- bare W(110) slab, reaction ZrCp(NMe2)3 → C11H22N3Zr* + H* (by C-H scission; ZrCp(NMe2)3 = (cyclopentadienyl)tris(dimethylamido)zirconium), 1.13 nm² supercell, gas pressure 10 Pa: transition-state theory on rev-vdW-DF2//r2SCAN+rVV10 (remark: this method missed its lab check on sticking probabilities; crowded by its periodic images; the adsorbed molecule has a nearly broken bond) activation energy of the reaction from the adsorbed state, from the local Arrhenius slope at 250 °C 0.70 eV, log10 of the rate constant from the adsorbed state in s⁻¹ at 250 °C 4.1
- β-Si₃N₄(0001) with surface group densities of 6.0 nm⁻² (OH) and 6.0 nm⁻² (NH), reaction O-H* + Ru(dmpd)2 → O-Ru(dmpd)* + Hdmpd (Ru(dmpd)2 = bis(2,4-dimethylpentadienyl)ruthenium), 1.50 nm² supercell, gas pressure 10 Pa: transition-state theory on ωB97M-V//r2SCAN+rVV10 (remark: r2SCAN+rVV10 missed its lab check on sticking probabilities; a lower path may exist; the saddle may be that of another motion; the slab has a lower form) activation energy of the reaction from the adsorbed state, from the local Arrhenius slope at 250 °C 1.16 eV, log10 of the rate constant from the adsorbed state in s⁻¹ at 250 °C 1.7, log10 of the back-reaction rate constant in s⁻¹ at 250 °C 7.8, log10 of the fraction of impinging molecules that react at 250 °C -7.7
- amorphous SiO₂ surface with an OH density of 4.1 nm⁻², reaction O-H* + HfCp2Cl2 → O-Hf(C5H5)2Cl* + HCl (HfCp2Cl2 = dichlorobis(cyclopentadienyl)hafnium) at a full inhibitor layer of acetic acid (bound by AcOH + OH* → C2H3O2* + H2O; 3.4 per nm²), less one molecule per cell,, 1.45 nm² supercell, gas pressure 10 Pa: transition-state theory on rev-vdW-DF2//r2SCAN+rVV10 (remark: not checked against measurements; an unconfirmed saddle; one patch of a glass that a learned potential made; the slab has a lower form; with estimated vibrations) activation energy of the reaction from the adsorbed state, from the local Arrhenius slope at 250 °C 0.92 eV, log10 of the rate constant from the adsorbed state in s⁻¹ at 250 °C 2.5, log10 of the back-reaction rate constant in s⁻¹ at 250 °C 12.4, log10 of the fraction of impinging molecules that react at 250 °C -7.7
- pristine C54-TiSi₂(001), reaction Hf(NMe2)4 → C8H23HfN4* + H* (by C-H scission; Hf(NMe2)4 = tetrakis(dimethylamido)hafnium), 1.57 nm² supercell, gas pressure 10 Pa: transition-state theory on optB88-vdW//r2SCAN+rVV10 (remark: r2SCAN+rVV10 missed its lab check on sticking probabilities; the slab has a lower form; with estimated vibrations) activation energy of the reaction from the adsorbed state, from the local Arrhenius slope at 250 °C 0.99 eV, log10 of the rate constant from the adsorbed state in s⁻¹ at 250 °C 3.2, log10 of the back-reaction rate constant in s⁻¹ at 250 °C 9.6, log10 of the fraction of impinging molecules that react at 250 °C 0.0
- wurtzite CoO(0001) with 5.7 bridging OH per nm² (a model of cobalt's native oxide), reaction O-H* + Mo(NMe2)4 → O-Mo(NMe2)3* + HNMe2 (Mo(NMe2)4 = tetrakis(dimethylamido)molybdenum), 1.40 nm² cell, gas at 10 Pa: transition-state theory on r2SCAN+rVV10 (remark: this method missed its lab check on sticking probabilities; a spin crossing wasn't calculated; an electron probably moves on adsorption; includes a rearrangement of the surface) activation energy of the reaction from the adsorbed state, from the local Arrhenius slope at 250 °C 0.24 eV, log10 of the forward prefactor in s⁻¹ at 250 °C, with the adsorbed state as the initial state 12.6, log10 of the rate constant from the adsorbed state in s⁻¹ at 250 °C 10.3
- bare Ru(0001) slab, reaction RuO4 → RuO3* + O* at a full inhibitor layer of 2,2,6,6-tetramethyl-3,5-heptanedione (enol) (bound by Hthd → C11H19O2* + ½ H2; 1.9 per nm²), 1.57 nm² supercell, gas pressure 10 Pa: transition-state theory on rev-vdW-DF2//r2SCAN+rVV10 (remark: not checked against measurements; from a constrained structure, not a true saddle; the adsorbed precursor is ionized, so this holds only at about one per cell; the inhibitors move aside, over an unknown barrier; the top may be a constrained point on the way into the layer; with estimated vibrations) activation energy of the reaction from the adsorbed state, from the local Arrhenius slope at 250 °C 0.33 eV, log10 of the rate constant from the adsorbed state in s⁻¹ at 250 °C 8.9
- bare (100) face of TiN, reaction AlHMe2 → C2H6Al* + H* (by C-H scission, on the surface's metal atoms; AlHMe2 = hydridodimethylaluminium), 1.16 nm² supercell, gas pressure 10 Pa: transition-state theory on r2SCAN+rVV10 (remark: this method missed its lab check on sticking probabilities) activation energy of the reaction from the adsorbed state, from the local Arrhenius slope at 250 °C 1.70 eV, log10 of the forward prefactor in s⁻¹ at 250 °C, with the adsorbed state as the initial state 12.5, log10 of the rate constant from the adsorbed state in s⁻¹ at 250 °C -4.0, log10 of the back-reaction rate constant in s⁻¹ at 250 °C 5.7, log10 of the fraction of impinging molecules that react at 250 °C -0.1
- bare Cu(111) slab, reaction CoCp2 → Co(C5H5)* + C5H5* (CoCp2 = bis(cyclopentadienyl)cobalt) at a full inhibitor layer of butanethiol (bound by BuSH → C4H9S* + ½ H2; 6.1 per nm²), 1.48 nm² supercell, gas pressure 10 Pa: transition-state theory on r2SCAN+rVV10 (remark: not checked against measurements; a surface atom is drawn up, over an unknown barrier; from a constrained structure, not a true saddle; with estimated vibrations) activation energy of the reaction from the adsorbed state, from the local Arrhenius slope at 250 °C 3.37 eV, log10 of the forward prefactor in s⁻¹ at 250 °C, with the adsorbed state as the initial state 12.7, log10 of the rate constant from the adsorbed state in s⁻¹ at 250 °C -19.7, log10 of the fraction of impinging molecules that react at 250 °C -34.1
- amorphous Al₂O₃ surface with an OH density of 7.2 nm⁻², reaction [C4H12NSi]* + Mo(MeCp)(CO)2(NO) → [C4H12NSi]Mo(MeCp)(CO)(NO)* + CO (Mo(MeCp)(CO)2(NO) = dicarbonyl(methylcyclopentadienyl)(nitrosyl)molybdenum) at a full inhibitor layer of bis(dimethylamino)dimethylsilane (bound by SiMe2(NMe2)2 + H* → SiC4H12N* + C2H7N; 1.8 per nm²), 1.11 nm² supercell, gas pressure 10 Pa: transition-state theory on r2SCAN+rVV10 (remark: not checked against measurements; an unconfirmed saddle; one patch of a glass that a learned potential made; the slab has a lower form; with estimated vibrations) activation energy of the reaction from the adsorbed state, from the local Arrhenius slope at 250 °C 1.96 eV, log10 of the forward prefactor in s⁻¹ at 250 °C, with the adsorbed state as the initial state 11.3, log10 of the rate constant from the adsorbed state in s⁻¹ at 250 °C -7.6, log10 of the back-reaction rate constant in s⁻¹ at 250 °C 5.8, log10 of the fraction of impinging molecules that react at 250 °C -20.3
- bare Mo(110) slab, reaction MoCl5 → MoCl4* + Cl* at a full inhibitor layer of 1-hexyne (bound by BuCCH → C6H9* + ½ H2; 5.9 per nm²), less one molecule per cell,, 1.54 nm² supercell, gas pressure 10 Pa: transition-state theory on optB88-vdW//r2SCAN+rVV10 (remark: not checked against measurements; from a constrained structure, not a true saddle; the adsorbed precursor is ionized, so this holds only at about one per cell; the inhibitors move aside, over an unknown barrier; the rate leaves out the wait in a deeper state, so may be far too fast; the top may be a constrained point on the way into the layer; with estimated vibrations) activation energy of the reaction from the adsorbed state, from the local Arrhenius slope at 400 °C 0.74 eV, log10 of the rate constant from the adsorbed state in s⁻¹ at 400 °C 6.6, log10 of the gross forward rate per site in s⁻¹ at 400 °C, not corrected for the reverse reaction 2.8
- (110) face of silicon in which every outermost atom carries one hydrogen atom, reaction PH2(tBu) → PH(tBu)* + H* (opening one of the surface's Si-Si bonds; PH2(tBu) = (tert-butyl)phosphine), 1.25 nm² supercell, gas pressure 10 Pa: transition-state theory on HSE06-D3(BJ)//r2SCAN+rVV10 (remark: r2SCAN+rVV10 missed its lab check on sticking probabilities) activation energy of the reaction from the adsorbed state, from the local Arrhenius slope at 250 °C 1.45 eV, log10 of the rate constant from the adsorbed state in s⁻¹ at 250 °C -2.2, log10 of the back-reaction rate constant in s⁻¹ at 250 °C 2.9, log10 of the gross forward rate per site in s⁻¹ at 250 °C, not corrected for the reverse reaction -11.1
- hydroxylated m-ZrO₂(1̄11) surface (4.5 bridging OH/nm²), reaction O-H* + HfCp(OMe)3 → O-Hf(OMe)3* + CpH (HfCp(OMe)3 = (cyclopentadienyl)trimethoxohafnium), 1.33 nm² supercell, gas pressure 10 Pa: transition-state theory on ωB97M-V//r2SCAN+rVV10 (remark: r2SCAN+rVV10 missed its lab check on sticking probabilities; includes a rearrangement of the surface) activation energy of the reaction from the adsorbed state, from the local Arrhenius slope at 250 °C 1.00 eV, log10 of the rate constant from the adsorbed state in s⁻¹ at 250 °C 4.7
- amorphous HfO2 with 6.7 OH per nm², reaction O-H* + MoCl5 → O-MoCl4* + HCl at a full inhibitor layer of (dimethylamino)trimethylsilane (bound by SiMe3(NMe2) + H* → SiC3H9* + C2H7N; 2.5 per nm²), 1.19 nm² cell, gas at 10 Pa: transition-state theory on rev-vdW-DF2//r2SCAN+rVV10 (remark: not checked against measurements; from a constrained structure, not a true saddle; one patch of a glass that a learned potential made; with estimated vibrations) activation energy of the reaction from the adsorbed state, from the local Arrhenius slope at 400 °C 0.64 eV, log10 of the rate constant from the adsorbed state in s⁻¹ at 400 °C 5.9, log10 of the fraction of impinging molecules that react at 400 °C -7.1